Task: estimate the r²SCAN+rVV10 on rescaled rev-vdW-DF2 geometries result for Si-substituted Cu(110) (one host atom replaced in the top layer) (remark: the same calculation in rev-vdW-DF2 missed its lab check on pure metals).
Answer: substitution energy (Si taken from solid Si, Cu returned to solid Cu) -0.70 eV and segregation energy (from the like site 3.7 Å deep, negative if this site is favored) -0.41 eV

Task: estimate the r²SCAN+rVV10//rev-vdW-DF2 result for the reaction IrCp(CO)* → Ir(CO)* + (Cp)* on Si-terminated IrSi(011) (axes b < a < c) (remark: the same calculation in rev-vdW-DF2 missed its lab check).
Answer: activation barrier from the adsorbed reactant 0.23 eV

Q: What does optB88-vdW//rev-vdW-DF2 give for Rh(C2H4)2Cp adsorbed on Rh(111) precovered with 1.3 (Cp) per nm² (in-plane cell area 1.57 nm²) (remark: the same calculation in rev-vdW-DF2 missed its lab check on clean surfaces)?
A: The formation energy (against Rh(C2H4)2Cp(g)) is -1.09 eV and the change in adsorption energy from the clean surface (positive if weaker) is 0.28 eV.

Q: What does r²SCAN-D4//PBE0-D3(BJ) give for the gas-phase reaction CoCl2(tmeda) + SiH4 → CoHCl(tmeda) + SiH3Cl (tmeda: tetramethylethylenediamine) (remark: not checked against measurements)?
A: The reaction enthalpy at 298 K is 92.0 kJ/mol.

Task: estimate the r²SCAN result for an O atom (of a hydroxyl; neighbours Zn at 2.02 Å (which has 4 O), Zn at 2.27 Å (5 O), In at 2.30 Å (6 O); H at 0.972 Å; 0.97 Å from the defect) at interstitial H (charge -1; as a hydroxyl; nearest metals Zn at 2.5 Å, In at 2.5 Å, Zn at 2.6 Å, Zn at 2.6 Å and In at 2.7 Å) in amorphous phase of In-Ga-Zn-O with 1:1:4 cation stoichiometry (remark: not checked against measurements; a learned potential made the glass; it may ionize in a larger cell; metals trap two of the electrons, and in HSE06 such forms are almost never as stable as charge +1; includes a lasting rearrangement of the glass; without the cell's charged background, about 0.2 eV higher per unit of positive charge; with the core hole its sign may differ).
Answer: initial-state O 1s binding-energy shift (relative to its element's mean in the defect-free film) 0.39 eV and initial-state O 1s binding-energy shift (relative to the same atom without the defect) 0.68 eV

Task: estimate the r²SCAN ΔSCF on r²SCAN+rVV10 geometries result for a surface Ga atom (bonded to 4 O, and to I of the adsorbate; 1.8 Å below the adsorbate-free surface's top heavy atom) beside intact adsorbed SiH2I2 on bare non-crystalline InGaZnO<sub>4</sub> (0.86 nm⁻² coverage) (remark: its lab check passed, but had no case like this; one small patch, and a learned potential made the glass; at best metastable, as a reacted form is lower).
Answer: core-level Ga 2p3/2 binding-energy shift (relative to the substrate's own line) -0.16 eV, initial-state part of the Ga 2p3/2 shift (relative to the substrate's own line) -0.20 eV and final-state (screening) part of the Ga 2p3/2 shift (relative to the substrate's own line) 0.04 eV

Q: What does optB88-vdW on rev-vdW-DF2 geometries give for an ordered monolayer of the amine C12H27N (R-NH2 → RNH2*, R = dodecyl) on pristine W(110) (4.72 molecules/nm², 1 per cell) (remark: not checked against measurements)?
A: The reaction energy per molecule (from the uncoated surface and the gas, negative if favourable) is -2.45 eV.

Q: What does r²SCAN + T-matrix give for a P dopant on an O site in wurtzite beryllia (charge state -1) (remark: not checked against measurements; the defect's scattering is probably a little low; a weak resonance can come from the cell's size; the change in the bonds probably reaches beyond the atoms calculated)?
A: The resonant phonon-scattering frequency is 7.4 THz.

Task: estimate the ωB97X-D3(BJ) result for the transition state of the gas-phase ligand exchange Ir(Me-amd)(CO)2 + BH3 → IrH(CO)2 + BH2N(C(CH3)(NCH3))(CH3) (singlet path, step 1 of 2; Me-amd: N,N'-dimethylacetamidinate).
Answer: B-N distance (bond that the reaction forms) 1.62 Å and B-N Mayer bond order (bond that the reaction forms) 0.66

Task: estimate the PBEsol + Landauer transport result for copper at the Σ5 [001](210) symmetrical tilt grain boundary in fcc iridium (Ir-site substitution, solute areal density 1.21 nm⁻²) (remark: the same calculation in r2SCAN missed its lab check on pure metals' clean boundaries; may not be converged).
Answer: specific resistance added to the clean boundary's 0.112 fΩ m², specific resistance 0.560 fΩ m², mean electron reflection probability 53.6 % and Landauer conductance per area 0.9574 ×10¹⁵ S/m²

Q: What does LDA on r²SCAN+rVV10 geometries give for a freestanding (101)-oriented tetragonal Hf<sub>0.5</sub>Zr<sub>0.5</sub>O<sub>2</sub> (P42/nmc) thin film with a thickness of 3 cation layers (indexed on a 3.6 × 3.6 × 5.2 Å cell, Hf and Zr in alternate planes, in-plane lattice relaxed, with areas as cut, bare) (remark: not checked against measurements; the film left that phase as it relaxed, and what it became depends on the search)?
A: The excess energy per surface area (mean of both faces, relative to the crystal) is 1.071 J/m², the energy relative to the bulk monoclinic (P21/c) phase is 586.7 meV per cation and the magnitude of the difference between its faces' vacuum levels is 0.02 eV.

Q: What does rev-vdW-DF2//r²SCAN+rVV10 give for the reaction O-H* + BCl3 → O-BCl2* + HCl on a-Al<sub>2</sub>O<sub>3</sub> with an OH site density of 7.2 sites/nm² (A = 1.11 nm² per cell) (remark: r2SCAN+rVV10 missed its lab check on barriers; a lower path may exist; one patch of a glass that a learned potential made; other bonds change too; the saddle may be that of another motion; the slab has a lower form)?
A: The transition-state energy (relative to the separated reactants) is -0.89 eV.

Task: estimate the RPBE result for interstitial H at the coincidence interface of C54 TiSi2(001) with bcc Ta(110) (one solute atom per 1.18 nm², matched at 6:15 surface cells, rotated by 10.7°, Ta strained by 1.6% and 0.2%, with a the shortest axis and c the longest) (remark: not checked against measurements; an idealized interface, with no sites tried inside the Ta).
Answer: segregation energy from an interstitial site in bulk TiSi2 (negative if bound) (most stable site) -0.89 eV

Task: estimate the RPBE-D3//r²SCAN+rVV10 result for adsorbed SiBr<sub>4</sub> on clean anatase-TiO<sub>2</sub>(101) (undissociated, 0.86 molecules/nm²) (remark: not checked against measurements; at best metastable, as a reacted form is lower in r2SCAN+rVV10).
Answer: adsorption energy (negative if bound) -0.63 eV

Task: estimate the transition-state theory on rev-vdW-DF2//r²SCAN+rVV10 result for MoCl5 adsorbed on a full inhibitor layer of trimethoxy(phenyl)silane (bound by SiPh(OMe)3 → SiC8H11O2* + CH3O*; 1.1 per nm²), less one molecule per cell, on TiN (100), bare (1.78 nm² supercell, gas pressure 10 Pa) (remark: not checked against measurements; with estimated vibrations).
Answer: log10 of the equilibrium fractional coverage by the intact molecule, ignoring reactions (400 °C) 0.0

Task: estimate the r²SCAN+rVV10 result for the reaction MoCl5 → MoCl4* + Cl* at a full inhibitor layer of diethyl disulfide (bound by Et2S2 → 2 C2H5S*; 2.6 per nm²), less one molecule per cell, on bare Mo(110) surface (A = 1.54 nm² per cell) (remark: not checked against measurements; an unconfirmed saddle; the inhibitors move aside, over an unknown barrier).
Answer: transition-state energy (relative to the separated reactants) -6.67 eV and activation barrier (from the adsorbed state) 0.08 eV

Q: What does r²SCAN ΔSCF on HSE06 geometries give for an O atom (bonded to 2 Hf at 2.10 to 2.31 Å and 2 Zr at 2.13 to 2.25 Å; 2.8 Å into the orthorhombic Hf0.5Zr0.5O2 from the interface) in a stack of o-Hf<sub>0.5</sub>Zr<sub>0.5</sub>O<sub>2</sub>(100)/a-SiO<sub>2</sub> heterostructure (remark: atoms' shifts narrowly missed their lab check; one small model of the interface; the alloy is an ordered stand-in)?
A: The core-level O 1s binding-energy shift (relative to the mean line inside the orthorhombic Hf0.5Zr0.5O2) is 0.11 eV.

Q: What does r²SCAN give for an O atom (bonded to 2 In and 1 Ga; 1.62 Å from the defect) at interstitial H (charge -1; as a hydroxyl; nearest metals Ga at 2.5 Å, Ga at 2.6 Å, Ga at 2.6 Å, In at 2.9 Å and In at 2.9 Å) in amorphous phase of In-Ga-Zn-O with 2:3:1 cation stoichiometry (remark: such values missed their lab check; a learned potential made the glass; it may ionize in a larger cell; metals trap two of the electrons, and in HSE06 such forms are almost never as stable as charge +1)?
A: The quadrupole coupling C_Q of ¹⁷O is 3.71 MHz and the field-gradient asymmetry η is 0.34.

Task: estimate the r²SCAN-D4//ωB97X-D3(BJ) result for the gas-phase ion-pair formation e⁻ + Te(SiMe3)2 → Te(SiMe3)⁻ + SiMe3⁺ + e⁻ (remark: not checked against measurements).
Answer: thermochemical threshold energy at 0 K 6.94 eV

Q: What does r²SCAN+SOC + Boltzmann transport with a constant mean free path give for BaMg<sub>2</sub> [P6<sub>3</sub>/mmc, #194] (r2SCAN-optimized geometry) (remark: the same calculation in r2SCAN missed its lab check; so anisotropic that a polycrystal's value can lie far from the mean)?
A: The ordinary weak-field Hall coefficient at 295 K (negative if electron-like) (field along a) is 6.30 ×10⁻¹⁰ m³/C, the ordinary weak-field Hall coefficient at 295 K (negative if electron-like) (field along c) is 7.54 ×10⁻¹⁰ m³/C and the ordinary weak-field Hall coefficient at 295 K (negative if electron-like) (averaged over directions) is 6.71 ×10⁻¹⁰ m³/C.

Task: estimate the GGA-PBEsol result for C14 Laves phase Na<sub>2</sub>Ba (r2SCAN-optimized geometry) (remark: a lower, magnetic state may exist).
Answer: ballistic conductance per area (across the (0001) plane) 0.160 ×10¹⁵ S/m², ballistic conductance per area (across the (10-10) plane) 0.188 ×10¹⁵ S/m², ballistic conductance per area (across the (11-20) plane) 0.193 ×10¹⁵ S/m² and ballistic conductance per area (across the (10-11) plane) 0.191 ×10¹⁵ S/m²

Task: estimate the B2GP-PLYP-D3(BJ)//ωB97X-D3(BJ) result for the gas-phase dissociative ionization e⁻ + Ni(CO)2(py) → Ni(CO)(py) + CO⁺ + 2 e⁻ (py: pyridine) (remark: not checked against measurements).
Answer: thermochemical threshold energy at 0 K 15.44 eV

Task: estimate the r²SCAN with HSE06 band edges result for a S dopant on an O site in ferroelectric lithium metatantalate [R3c, #161] (Δμ<sub>i</sub> = 0 for all elements, relative to the elemental phases) (remark: not checked against measurements).
Answer: formation energy with Fermi level in mid gap 4.65 eV and most stable charge with Fermi level in mid gap 0.00 e

Task: estimate the HSE result for an O vacancy near the interface of amorphous Al2O3 on amorphous InGa3Zn2O8 (1.9 Å into the amorphous Al2O3 from interface 1, at a site bonded to 2 Al + 1 Ga, Fermi level at the VBM of amorphous InGa3Zn2O8, against O2 molecules) (remark: one site in one model; not checked against measurements).
Answer: formation energy (charge +1) 2.14 eV and formation energy (charge 0) 5.14 eV